Computed values

crystal, symmetry, case, theory, remark, result
N-terminated rock-salt TaN(111) / CsCl-type NiAl(110) junction, -, "lower crystal first, 11:8 ratio of surface cells, max. strain 1.8%, 8° between close-packed directions of adjacent crystals", DFT (PBEsol), the same calculation in r2SCAN missed its lab check; an idealized interface, work of adhesion between TaN (bottom) and NiAl (top) 1.57 J m-2
α-cristobalite SiO2(101) with 4.9 single silanols per nm², -, "C atom (in C4H10AlO4; bonded to 3 H and C; one of 2 alike) of the adsorbed product of the step O-AlMe(OiPr)* + O3 → O-AlMe(OCMe2-OOOH)* (earlier: AlMe2(OiPr) monomer binds at O-H and loses Me as CH4), coverage 0.61 per nm²", PBEsol ΔSCF on r2SCAN+rVV10 geometries, "its lab check passed, but had no case like this; the product may have lower forms", C 1s XPS peak position on a binding-energy scale zeroed at the adsorbate-free surface's vacuum level and calibrated with one measured line 290.32 eV
clean AlAs(110), -, "gain peak (mostly the rock of CH3 bonded to C) in the infrared difference spectrum (after less before, reacting groups only, field normal to the surface, 20 cm-1 line width) of the step AsH2C(CH3)3(g) → AsHC(CH3)3* + H* (at two bonded surface atoms (bare Al and bare As)), cell area 1.4 nm²", r2SCAN+rVV10, the product may have lower forms, harm. freq. 1174 1/cm
the reaction AlH2Cl* → AlH2* + Cl* on Cu(111), -, -, r2SCAN+rVV10//rev-vdW-DF2, the same calculation in rev-vdW-DF2 missed its lab check, "E_TS − E_IS, with the adsorbed reactant as initial state 0.48 eV; transition-state energy relative to the gas-phase reactant -1.63 eV"
RuAl, No. 221, Ru vacancy defect (VRu), PBEsol + transition-state theory with r2SCAN vibrations, the same calculation in r2SCAN missed its lab check on diffusion in compounds; uses lower magnetic states in which it wasn't relaxed, base-10 logarithm of the defect diffusivity in cm²/s at 300 °C -21.9
organosilica glass (SiCOH) with Si:CH3 = 3:1 (model composition Si30C10O55H30), -, "reaction Si-CH3 + HCl → Si-Cl + CH4 of one molecule with one Si-CH3 bond, one bond chosen as representative, 1.83 Å long, coordination 3 O + 1 C at the attacked Si and 3 H + 1 Si at the leaving C, angles to the bond at that C 109°, 111°, 112°", r2SCAN+rVV10, the glass is a bond-switching model, "calculated zone-centre energy gap of the cell prior to the molecule's arrival 6.16 eV; calculated E_g (supercell, Γ, pre-reaction complex) 6.15 eV; calculated Γ-point band gap of the cell at the transition state 4.94 eV; calculated band gap E_g of the simulation cell (Γ point, product) 6.16 eV"
a-Al2O3 with an OH site density of 7.2 sites/nm², -, "reaction C4H12NSi* + H2 → C4H13NSi + H* at a full inhibitor layer of bis(dimethylamino)dimethylsilane (bound by SiMe2(NMe2)2 + H* → SiC4H12N* + C2H7N; 1.8 per nm²), A = 1.11 nm², P = 10 Pa", transition-state theory on rev-vdW-DF2//r2SCAN+rVV10, r2SCAN+rVV10 missed its lab check on layers' densities and losses; one patch of a glass that a learned potential made; the slab has a lower form; with estimated vibrations, base-10 logarithm of the unimolecular rate constant from the adsorbed state in s⁻¹ at 250 °C -10.7
wurtzite BeO, No. 186, "substitutional F on the O site (FO), defects of charge +1 at 1 × 10²⁰ cm⁻³, no scattering by free electrons or holes", r2SCAN + T-matrix and Boltzmann transport, this method missed its lab check on dopants that give free carriers, average mass-only phonon-defect scattering rate at 3 THz 0.0054 ns⁻¹; average mass-only phonon-defect scattering rate at 4 THz 0.018 ns⁻¹; average mass-only phonon-defect scattering rate at 6 THz 0.10 ns⁻¹; average mass-only phonon-defect scattering rate at 8 THz 0.40 ns⁻¹; average mass-only phonon-defect scattering rate at 12 THz 3.3 ns⁻¹; average mass-only phonon-defect scattering rate at 16 THz 3.9 ns⁻¹
hexagonal GaN, -, "vacancy-assisted diffusion of substitutional Sc on Ga sites, path: the lowest for long-range travel within one plane, charge -3", DFT (r2SCAN), a rival form or path lies close; not checked against measurements, "migration volume (positive if pressure raises the barrier) -2.0 Å^3; rate of change of the diffusion barrier with equibiaxial tensile strain in the (001) plane 106 meV/%; minimum strain derivative of the migration barrier over orientations, uniaxial stress along [100] (tensile strain positive) -22 meV/%; max. dE_m/dε over orientations (uniaxial stress ∥ [100], tensile ε > 0) 137 meV/%"
amorphous Si3N4 with 4.3 NH2 and 4.3 NH per nm², -, "HfCl4 adsorbed on a full inhibitor layer of CF3COOH (bound by CF3COOH + NH2* → C2O2F3* + NH3; 3.4 per nm²), less one molecule per cell,, 1.16 nm² cell", transition-state theory on rev-vdW-DF2//r2SCAN+rVV10, not checked against measurements; one patch of a glass that a learned potential made; the slab has a lower form; with estimated vibrations, Arrhenius E_des for intact molecular desorption at 250 °C 0.81 eV; log10 of the rate coefficient for molecular desorption in s⁻¹ at 150 °C 8.6; log10 of the rate coefficient for molecular desorption in s⁻¹ at 250 °C 10.5; log10 of the rate coefficient for molecular desorption in s⁻¹ at 350 °C 11.7
monoclinic (P21/c) Hf0.5Zr0.5O2 with Pb on 6.25% of the cation sites and compensating vacancies on 3.12% of the O sites, -, "stress-free, one quasi-random Hf15Zr15Pb2O62 cell", DFT-LDA, -, "mean strain-clamped static permittivity, electronic plus ionic 19.8; lowest principal low-frequency permittivity at constant strain, electronic plus ionic 16.5; intermediate principal value of the clamped static dielectric tensor 20.9; highest principal component of the static clamped-strain permittivity 21.9"
a-In-Zn-O (cation ratio In:Zn = 1:1), -, "In atom (bonded to 6 O at 2.07 to 2.39 Å), sample 4, generated by quenching, no defect introduced", LAK on r2SCAN geometries, "such values missed their lab check, which had only other elements; a learned potential made the glass", ¹¹⁵In NQCC (C_Q) -256 MHz
wet chemical oxidation of the Ge-Si bond in SiGe (cluster model Ge(GeH3)(SiH3)(OH)-SiH3) by aqueous H2O2, -, "stepwise oxidation mechanism, 3 additional explicit waters, etchant concentration 1 mol/L", ωB97M-V/SMD//B3LYP-D4, "this method missed its lab check; no saddle was found, so a constrained structure stands in for it", ΔE_elec of the Ge–Si bond-breaking transition state TS2 vs. separated reactants 0.0 kJ/mol
transition state of the gas-phase reaction MoH2Cp2 + SiF(OSiH3)3 → MoHCp2F + SiH(OSiH3)3, -, singlet path; second reactant: a molecular model of a fluoride; surface modeled: silica, ωB97X-D3(BJ), -, breaking molybdenum–hydrogen bond distance 2.33 Å; Mo-H Mayer bond order (breaking bond) 0.23; breaking silicon–fluorine bond distance 1.79 Å; Si-F Mayer bond order (breaking bond) 0.65; interatomic distance R(Mo-F) of the incipient bond 2.51 Å; Mo–F Mayer bond order (forming bond) 0.20
YAl3N4, No. 8, "substitutional In on the Y site (InY), ordered alloy, elemental reference states for all atomic chemical potentials", hybrid DFT (HSE06), a hybrid suits this metal reservoir poorly; not checked against measurements, formation energy (E_F = E_g/2) 2.29 eV; preferred defect charge q with the electron chemical potential at mid-gap 0.00 e; defect formation energy at the valence band maximum (q = 0) 2.29 eV
the reaction CCHCHCCHC* → CHCCHCHC* + C* on Rh(111) precovered with 4.0 CO per nm², -, 1.01 nm² cell, rev-vdW-DF2, this method missed its lab check on clean surfaces' barriers, "E_TS − E_IS, with the adsorbed reactant as initial state 1.37 eV; reverse activation barrier from the separately adsorbed products 1.16 eV; coverage-induced shift of the transition-state energy from its clean-surface value, both relative to the gas phase 0.09 eV"
one Cu atom on free-standing graphene with a divacancy whose 4 rim atoms are replaced by N and O in turn, -, -, rev-vdW-DF2 on r2SCAN+rVV10 geometries, the same calculation in r2SCAN+rVV10 missed its lab check, "−ΔE_ads at the most stable site, relative to the free atom 2.49 eV; E_TS − E_free atom for penetration through the sheet -2.45 eV; ΔE at the most stable site, relative to an adatom on the defect-free sheet -2.11 eV; energy difference between the penetration transition state and an adatom on the pristine sheet, positive if the transition state is higher -2.06 eV"
Si3Ge (P-4m2) with 12.5% of the Ge atoms replaced by P (1.5×10²¹ cm⁻³), -, "atomically ordered alloy, neutral dopants on a regular lattice, r2SCAN cell of the dopant-free crystal, SOC off", TASK on r2SCAN geometries, not checked against measurements; the sampled k-points may miss some valleys, ε_F − ε_c 0.612 eV
second TS in the aqueous Ga-N bond-breaking reaction between HCl and the Ga(OH)2(H2O)-NHGa(OH)2(H2O) cluster model of GaN, -, "3 further explicit waters, etchant at 1 mol/L, its parts already together, a path on which the metal first binds the new group; at this point: Ga-N breaks", B3LYP-D4/C-PCM, -, distance between the central Ga and the leaving N 2.935 Å; modulus of the imaginary frequency ω_i 97 1/cm
rutile TiO2 with 1 Ti replaced by Mg and 1 oxygen vacancy in a supercell of 8 formula units, -, "film orientation: (110), biaxial strain: -2%, space group: Cm, configuration: lowest in energy found, axes: ideal rutile cell with a ≤ b", r2SCAN+rVV10, not checked against measurements; for one orientation of the dopants, "a-axis length 4.586 Å; b-axis lattice constant 4.586 Å; unit-cell dimension c 2.923 Å; formula unit volume V_fu 30.68 Å^3; max(abs(α − 90°), abs(β − 90°), abs(γ − 90°)) 3.4 deg"
InGaZnO4, P2/m, "Co on Ga's site, Ga and Zn ordered in rows, charge +1, spin 3/2, about Cs symmetry, nucleus: O with 1 Co at 1.84 Å, 1 Ga at 1.93 Å and 1 Zn at 2.04 Å, 1.84 Å from the atom with the most spin, mean of 2 alike", r2SCAN on HSE06 geometries, the ground state is unsure; in a test radical the isotropic part was over 25% off the all-electron value, ¹⁷O isotropic hyperfine coupling constant -22.3 MHz; ¹⁷O axial hyperfine parameter b with A∥ = a + 2b -2.93 MHz
Cu in place of one Ru atom 0.7 Å below the Ru(10-10) surface, -, -, rev-vdW-DF2, -, Cu height above the topmost atoms of the clean surface -0.61 Å; off-centre displacement of the copper atom 0.07 Å; Cu–Ru nearest-neighbour distance 2.63 Å; net Bader charge of Cu 0.02 e; Δr_max (host atoms) 0.04 Å
Gd in place of Zr at the 180° domain wall on (100) in polar orthorhombic (Pca21) ZrO2, -, "with the tetragonal pattern reversed and the polar layers in register, charge -1, defect at (0, 0, 0) of the non-polar parent's cell, one defect per 51 Å² of wall", r2SCAN+rVV10, -, distance from Gd to its nearest bonded neighbour at the lowest-energy domain-wall site 2.18 Å; Bader charge on Gd at the lowest-energy domain-wall site 2.20 e; d_min(Gd) in the preferred domain 2.18 Å; Bader charge on Gd in the energetically favoured domain 2.20 e
free pair of neutral helium and ruthenium atoms, -, "lowest-energy electronic solution found, vs. two non-interacting atoms", scalar-relativistic CCSD(T), not checked against measurements, V(r = 2.4 Å) 0.195 eV; V(r = 2.6 Å) 0.123 eV; V(r = 2.8 Å) 0.075 eV; V(r = 3 Å) 0.044 eV
Si, No. 227, "Sn replacing Si at the coherent twin interface with (111) twin plane, in the q = 0 charge state", r2SCAN (VASP), not checked against measurements; no larger than its uncertainty, "change in fault energy per 1% of sites, estimated for a dilute random solid solution -0.4 mJ/m²"
an isolated pair of neutral V and Au atoms, -, "lowest electronic state found, spin-unrestricted", scalar-relativistic r2SCAN, -, number of unpaired electrons (n_α − n_β) at r = 1.3 Å 4; number of unpaired electrons (n_α − n_β) at r = 1.4 Å 4; number of unpaired electrons (n_α − n_β) at r = 1.5 Å 4; number of unpaired electrons (n_α − n_β) at r = 1.6 Å 4; number of unpaired electrons (n_α − n_β) at r = 1.8 Å 4; number of unpaired electrons (n_α − n_β) at r = 2 Å 4
the gas-phase oxidative addition Ru(CO)4 + H2 → RuH2(CO)4, -, -, ωB97X-D3(BJ), -, entropy of reaction at 298 K and 1 bar -127.2 J/(mol K); change in zero-point energy on reaction 17.3 kJ/mol
gas-phase dissociative electron attachment e⁻ + GaCl2(OtBu) → GaCl2 + OtBu⁻, -, -, ωB97M-V//ωB97X-D3(BJ), not checked against measurements, minimum energy thermochemically required for the reaction at 0 K 1.94 eV
"shorted GaN thin-film capacitor (wurtzite structure, (0001) orientation) with WN(0001) electrodes terminated by nitrogen", -, "8 cation planes thick, NiAs-type WN strained to fit the film, abrupt single-domain model, at the interface that the polarization points toward", r2SCAN+rVV10, not checked against measurements; an electrode reconstructed, 2D density of Ga(film)···N(electrode) close contacts 11.4 per nm²; shortest distance from a film gallium atom to an electrode nitrogen atom 2.03 Å; mean contact distance between the film's gallium and the electrode's nitrogen atoms 2.04 Å; 2D density of Ga(film)···W(electrode) close contacts 11.4 per nm²; shortest distance from a film gallium atom to an electrode tungsten atom 3.26 Å; mean contact distance between the film's gallium and the electrode's tungsten atoms 3.27 Å
"e + WO(OH)2 → OH + WO(OH)+ + 2e (dissociative ionization, gas phase)", -, -, r2SCAN-D4//ωB97X-D3(BJ), not checked against measurements, minimum energy thermochemically required for the reaction at 0 K 13.20 eV
Ru on Hf's site in a stack of amorphous HfO2 between Ru(0001) electrodes, -, "interface 1, 2.1 Å from the electrode's outermost plane, site bonded to 5 O and 3 Ru, 10.5×10¹³ /cm²", DFT (PBEsol), one site in one model; includes another atom's leaving its site, number of electrons transferred from the defect to the electrode (Bader) -1.05; net Bader charge of the Ru atom 0.68 e
gas-phase reaction W(O)Et4 → W(O)Et3 + Et, -, -, a collision-limit estimate on PBE0-D3(BJ), not checked against measurements, log10 of the upper-bound first-order rate constant (s⁻¹) in the high-pressure limit at 200 °C 3.1; log10 of the upper-bound first-order rate constant (s⁻¹) in the high-pressure limit at 300 °C 6.3; log10 of the upper-bound first-order rate constant (s⁻¹) in the high-pressure limit at 400 °C 8.5